Computed values

CuAu-I ordered InGaAs₂ [P4̄m2], Ti incorporated on the Ga sublattice (TiGa), spin-polarized, total moment 0 μB at charge state +1 and 1 μB at charge state 0 by DD-r2SCAN (remark: such barriers missed their lab check, and real ones can be far lower) => classical capture barrier from the configuration-coordinate curves (electron capture at charge +1) 0.06 eV, Marcus capture barrier (electron capture at charge +1) 0.06 eV, classical capture barrier from the configuration-coordinate curves (hole capture at charge 0) 0.06 eV, Marcus capture barrier (hole capture at charge 0) 0.06 eV
a Si dangling bond (backed by two Si and one O) near the interface of HfO2 on Si(001), 0.4 Å into the Si from interface 1, the upper (001) face of Si against HfO2, total charge 0, reaction: Si• + NH3 → Si-NH2 + H by r2SCAN (remark: one path at one site in one model; the bonds that change differ from those named; the released atom ends up bonded, not free; the products have a lower arrangement; not checked against measurements) => reverse barrier 0.45 eV